Calculated properties

Calculations on a slab model of the monoclinic Hf0.5Zr0.5O2 (-111) surface (P21/c, free-standing, 5 cation layers) (alternating Hf and Zr planes, 4 H2O adsorbed per 44 Å² cell on each surface) with LDA on r2SCAN+rVV10 geometries (remark: the same calculation in r2SCAN+rVV10 missed its lab check) yield a surface energy (mean of both faces, relative to the crystal and free H2O at 0 K) of -0.83 J/m² and an energy change from the bare film (per H2O taken up, negative if favorable) of -1.492 eV.

With B2GP-PLYP-D3(BJ)//ωB97X-D3(BJ), we obtain for the electron-induced dipolar dissociation of gaseous WCl4Br into Cl⁻ and WCl3Br⁺ (remark: not checked against measurements) a thermochemical threshold energy at 0 K of 7.24 eV.

With rev-vdW-DF2, we obtain for the reaction W(cyclo[CCHCHCHCHCH])* → W* + cyclo[CCHCHCHCHCH]* on Si-terminated tetragonal WSi2(112) (remark: this method missed its lab check; only an estimate, as no saddle converged) an activation barrier from the adsorbed reactant of 1.97 eV.

With PBEsol ΔSCF on r2SCAN+rVV10 geometries, we obtain for an N atom (in a molecule with no bond to the surface; bonded to 2 C and Zr; accepting an H bond from O; one of 4 alike) of intact adsorbed Zr(NEtMe)4 on amorphous SiO2 with a surface OH density of 4.1 nm⁻² (coverage = 0.69/nm2) (remark: its lab check passed, but had no case like this; one small patch, and a learned potential made the glass; the surface is metastable, as it has a lower form; at best metastable, as a reacted form is lower) a core-level N 1s binding energy (from the vacuum level of the adsorbate-free surface, calibrated to one measured line) of 403.53 eV.

With harmonic transition-state theory on r2SCAN+rVV10//rev-vdW-DF2, we obtain for the reaction MoO2(C2H5)I* + H* → MoO2I* + C2H6* on the Mo(110) surface (remark: the same calculation in rev-vdW-DF2 missed its lab check on barriers; only an estimate, as no saddle converged) a log10 of the forward rate constant in s⁻¹ (200 °C, per site at unit coverages) of 1.9, a log10 of the forward rate constant in s⁻¹ (300 °C, per site at unit coverages) of 4.3 and a log10 of the forward rate constant in s⁻¹ (400 °C, per site at unit coverages) of 6.0.

Calculations on interstitial Al (Al_i) diffusion in 4H-SiC (path: the lowest for long-range travel within one plane, charge +1) with HSE06 (remark: a rival form or path lies close; not checked against measurements) yield a migration volume (positive if pressure raises the barrier) of 0.8 Å³, a slope of the migration barrier with tensile biaxial strain in the (001) plane of -147 meV/%, a slope of the migration barrier with tensile strain under uniaxial stress along [100] (minimum over orientations) of -156 meV/% and a slope of the migration barrier with tensile strain under uniaxial stress along [100] (maximum over orientations) of 72 meV/%.

With PBEsol, we obtain for B-substituted wurtzite GaN (8.33% cation-site substitution) ((0001) film, ε_xx = ε_yy = +2%, single SQS cell (Ga44B4N48)) (remark: not checked against measurements) a longitudinal sound speed along c at open circuit of 7.93 km/s.

Calculations on the reaction Ni(Me-amd)* → Ni* + Me-amd* on Al/Ni-terminated NiAl(110) (Me-amd: N,N'-dimethylacetamidinate) with optB88-vdW//rev-vdW-DF2 (remark: the same calculation in rev-vdW-DF2 missed its lab check; the saddle has no imaginary mode on a rigid slab) yield an activation barrier from the adsorbed reactant of 0.44 eV.

With rev-vdW-DF2, we obtain for an ordered monolayer of the amine C4H11N (R-NH2 → RNH2*, R = butyl) on bare α-Al2O3(0001) (3.41 molecules per nm², 2 per cell) (remark: not checked against measurements) a reaction energy per molecule (from the uncoated surface and the gas, negative if favourable) of -2.04 eV and a reaction energy per area (from the uncoated surface and the gas, negative if favourable) of -6.9 eV/nm².

With transition-state theory on ωB97M-V//r2SCAN+rVV10, we obtain for the reaction O-H* + Hf(NMe2)4 → O-Hf(NMe2)3* + HNMe2 (Hf(NMe2)4 = tetrakis(dimethylamido)hafnium) at a full inhibitor layer of benzenethiol (bound by PhSH + OH* → C6H5S* + H2O; 4.2 per nm²) on OH-terminated amorphous HfO2 (6.7 OH nm⁻²) (at a gas pressure of 10 Pa, in a 1.19 nm² simulation cell) (remark: not checked against measurements; a surface atom is drawn up, over an unknown barrier; from a constrained structure, not a true saddle; one patch of a glass that a learned potential made; other bonds change too; with estimated vibrations) a log10 of the net rate per site in s⁻¹, ignoring competing reactions (150 °C) of -30.4, a log10 of the net rate per site in s⁻¹, ignoring competing reactions (250 °C) of -25.6 and a log10 of the net rate per site in s⁻¹, ignoring competing reactions (350 °C) of -22.3.

With DLPNO-CCSD(T)/CBS//B3LYP-D4 plus ωB97M-V/SMD solvation, we obtain for the aqueous oxidation of the Si-H bond of Si(SiH3)2F-H (a cluster model of silicon) by H2O2 with HF (3 further explicit waters, etchant at 1 mol/L, its parts already together, an alternative to the lowest path found, multistep oxidation) (remark: this method missed its lab check) a Gibbs energy barrier at 25 °C (largest rise from the reactants or any minimum reached first) of 108.6 kJ/mol.

Calculations on Pt_i in beta-Si3N4 (charge +1, spin 1/2, about Ci symmetry, nucleus: Si with 4 N at 1.71 to 1.77 Å, 2.8 Å from the atom with the most spin, mean of 2 alike) with r2SCAN on HSE06 geometries (remark: the isotropic part lacks core polarization) yield an isotropic ²⁹Si hyperfine coupling a of 4.68 MHz and an axial ²⁹Si hyperfine coupling b (A∥ = a + 2b) of -0.53 MHz.

With transition-state theory on r2SCAN+rVV10, we obtain for the reaction Si-CH3 + HF → Si-F + CH4 of one molecule with one Si-CH3 bond in non-crystalline SiC hydrogenated to 42 at.% H (cell formula Si40C44H60) (at one 1.88 Å bond picked for a low transition state, with the attacked Si bonded to 2 C and 2 Si, and the leaving C to 3 H and 1 Si at angles of 108°, 109° and 114° to the bond) (remark: not checked against measurements; the glass is a bond-switching model; no tunnelling or back reaction) a log10 of the prefactor in s⁻¹ (including the zero-point term, 900 °C) of 12.4.

With PBEsol on r2SCAN geometries, we obtain for dissolved Ti in Re in P63/mmc (remark: the same calculation in r2SCAN missed its lab check on differences between solutes) an equilibrium activation energy of diffusion by vacancies, from its most stable site of 4.96 eV.

With r2SCAN ΔSCF on r2SCAN+rVV10 geometries, we obtain for a surface W atom (bonded to 10 W, and to Ta of the adsorbate; level with the adsorbate-free surface's top heavy atom) beside reacted TaCl5 (split into Cl4Ta (on W) and Cl (on W)) on bare W(110) (coverage 0.88 per nm²) (remark: its lab check passed, but had no case like this; other products may be lower) a core-level W 4f7/2 binding energy (from the Fermi level, calibrated to one measured line) of 30.92 eV, a core-level W 4f7/2 binding-energy shift (relative to the substrate's own line) of -0.47 eV, an initial-state part of the W 4f7/2 shift (relative to the substrate's own line) of -0.45 eV and a final-state (screening) part of the W 4f7/2 shift (relative to the substrate's own line) of -0.02 eV.

With r2SCAN+rVV10, we obtain for ZnEt2 adsorbed on hydroxylated hexagonal La2O3(0001), with 10.0 OH per nm² (coverage 0.83 per nm², intact) (remark: one of several forms of this termination; the surface is metastable, as it has a lower form) a shortest bond from adsorbate H to surface La of 2.67 Å, a shortest bond from adsorbate Zn to surface O of 2.11 Å and a largest change in Zn-C bond length on adsorption of 0.095 Å.

With ωB97M-V//ωB97X-D3(BJ), we obtain for the gas-phase ion-pair formation e⁻ + TeH(SH) → Te(SH)⁺ + H⁻ + e⁻ (remark: not checked against measurements; a ground state's spin is unsure) a thermochemical threshold energy at 0 K of 10.34 eV.

Calculations on wurtzite AlN with Mg on 16.7% of the cation sites and Hf on 16.7% of the cation sites (stress-free, one quasi-random Al32Mg8Hf8N48 cell) with HSE06 (remark: not checked against measurements) yield a lattice constant a of 3.240 Å and a lattice constant c of 5.029 Å.

With PBEsol ΔSCF on r2SCAN+rVV10 geometries, we obtain for a C atom (bonded to H, 2 C and Zr; one of 5 alike) of intact adsorbed ZrCp(NMe2)3 on bare CoSi2(111) slab whose topmost trilayer is Si–Co–Si (coverage = 0.91/nm2) (remark: not checked against measurements; the hole is probably overscreened in this small cell; a charge-transfer final state, so the main line may lie higher) a core-level C 1s binding-energy shift (relative to C bonded to H, 2 C and Zr in gaseous ZrCp(NMe2)3, after adding the adsorbate-free surface's work function) of 0.42 eV.

Calculations on the initial intermediate in aqueous-phase Ge–O bond breaking by HF in the GeCl2(OH)–OGeH3 cluster model of GeO2 (3 further explicit waters, etchant at 1 mol/L, associative path; at this point: adduct) with B3LYP-D4/C-PCM yield a Ge-O distance (bond to the leaving group) of 1.791 Å, a Ge-F distance (new bond) of 1.858 Å and an angle between the new bond and the bond to the leaving group of 90 degrees.

Calculations on the V_In–Ga_In complex in ZB InP (at the lowest point of the migration energy curve) with HSE06 (remark: the same calculation in r2SCAN missed its lab check) yield a relaxation volume (charge -3, Fermi level at the valence band top) of -29.5 Å³ and a relaxation volume (charge -3, Fermi level at the conduction band bottom) of -72.0 Å³.

Calculations on a top Al atom (originally bonded to 4 F and 2 O) carrying 2 I (the surface has 2 F fewer) on a-AlOF (rebuilt surface structure, A_cell = 1.39 nm²) with r2SCAN+rVV10 (remark: a state may be metastable; one site of one small amorphous model) yield a Bader charge of the Al atom of 2.54 e, a total Bader charge of the ligands of -1.45 e, an outward displacement of the Al atom of -0.08 Å, a length of the Al atom's shortest bond to the surface of 1.82 Å and a number of the Al atom's remaining bonds to the surface of 4.

With a mean-field microkinetic model on rev-vdW-DF2 (worse than guessing on published processes), we obtain for thermal ALD of CoSi on Co/Si-terminated CoSi(100) using sequential pulses of CpCo(CO)2, SiCl4 and H2 (doses: 10 Pa for 2 s then 100 Pa for 10 s then 100 Pa for 10 s, with 5 s purges) (remark: this model missed its lab check; growth from the precursor alone may be false; the model has no sink for the precursor's carbon, so any that stays limits growth; self-limited growth, with solid SiC favoured; not yet steady) a net Co growth per cycle (300 °C) of 0.23 atoms/nm² and a net Si growth per cycle (300 °C) of 0.24 atoms/nm².

Calculations on an isolated H adatom on the bare TiN(100) surface with transition-state theory on rev-vdW-DF2 with r2SCAN+rVV10's prefactor (remark: the same calculation in r2SCAN+rVV10 missed its lab check on barriers) yield a rate per path of hopping in the easiest direction (25 °C) of 180000 s⁻¹, a rate per path of hopping in the easiest direction (100 °C) of 6.5e+06 s⁻¹, a rate per path of hopping in the easiest direction (250 °C) of 4e+08 s⁻¹ and a rate per path of hopping in the easiest direction (400 °C) of 3.9e+09 s⁻¹.

Calculations on Co solute at the (10-12)[1-210] STGB in hcp Ru (substitutional solute on the Ru site, 2.92 atoms nm⁻²) with r2SCAN + Landauer transport (remark: this method missed its lab check on pure metals' clean boundaries; what a magnetic solute adds depends strongly on the functional; the functionals differ on the solute's moment; may not be converged) yield a specific resistance of one spin channel alone (spin up) of 1.02 fΩ m² and a specific resistance of one spin channel alone (spin down) of 1.02 fΩ m².

Calculations on the reaction 1/2 O2(g) → O(surface) on Si0.5Ge0.5(100)-(2×1), with one H on each dimer atom, after adsorbing 6.5 O per nm² (1.23 nm² cell) with RPBE//r2SCAN+rVV10 (remark: r2SCAN+rVV10 missed its lab check on metals; a rebuilt layer, which a real surface needn't reach; one random arrangement of the alloy) yield a mean reaction energy (from zero up to this coverage) of -3.17 eV and a mean reaction energy (from 3.3 per nm² up to this coverage) of -3.18 eV.

Calculations on Ga9Ni13 in C2/m (r2SCAN-relaxed structure, b < c < a) with HSE06 yield a mean Fermi velocity of 4.56 ×10⁵ m/s.

With r2SCAN with semicore states, we obtain for an O atom (bonded to 2 In and 1 Ga at 1.91 to 2.13 Å) in amorphous InGaZnO4 of low density (5.53 g/cm³) (defect-free, quenched sample 6) (remark: such values missed their lab check; a learned potential made the glass) a quadrupole coupling C_Q of ¹⁷O of 4.76 MHz.

Calculations on Pt2YSi2 in I4/mmm (r2SCAN-relaxed structure) with LAK yield a product ρλ of resistivity and mean free path (constant mean free path, along a) of 12.7 ×10⁻¹⁶ Ω m², a product ρλ of resistivity and mean free path (constant mean free path, along c) of 9.12 ×10⁻¹⁶ Ω m² and a product ρλ of resistivity and mean free path (constant mean free path, from the conductivity's mean over directions) of 11.2 ×10⁻¹⁶ Ω m².

Calculations on Si on S's site in free-standing monolayer 2H-MoS2 with r2SCAN+rVV10 + SOC (remark: such values missed their lab check) yield a transition level above valence band (+2/+1) of -0.69 eV, a transition level below conduction band (+2/+1) of 2.42 eV, a transition level relative to the vacuum level (+2/+1) of -6.82 eV, a transition level above valence band (+1/0) of -0.36 eV, a transition level below conduction band (+1/0) of 2.09 eV and a transition level relative to the vacuum level (+1/0) of -6.49 eV.

Calculations on a Zn atom (neighbours O at 1.95, 1.96 and 1.96 Å; nearest metal Ga at 2.89 Å; 1.72 Å from the defect) at an O vacancy holding one H (charge 0; as H on metal; the missing O was bonded to 3 In and 1 Ga; nearest metals Zn at 1.7 Å, Ga at 1.8 Å, In at 2.5 Å, Zn at 2.9 Å and Zn at 3.5 Å) in amorphous 3:1:2 indium-gallium-zinc oxide with r2SCAN (remark: not checked against measurements; a learned potential made the glass; the isotropic part lacks core polarization; this form is never the stable one in HSE06) yield an isotropic ⁶⁷Zn hyperfine coupling of 159 MHz, a principal ⁶⁷Zn hyperfine value (smallest in size) of 151 MHz, a principal ⁶⁷Zn hyperfine value (middle in size) of 151 MHz and a principal ⁶⁷Zn hyperfine value (largest in size) of 176 MHz.

With DD-PBE0, we obtain for one added water molecule (whole or as two hydroxyls) in amorphous In-Zn oxide (In:Zn = 1:2) (at a site beside a void where it rests at charge 0 as two hydroxyls, with O bonded to Zn at 1.96 Å, Zn at 1.99 Å, In at 2.21 Å, and O bonded to Zn at 1.95 Å, Zn at 2.11 Å) (remark: a learned potential made the glass; not checked against measurements, and a related check on crystals missed; one site in one model) an energy as two hydroxyls less that as the whole molecule of -0.13 eV.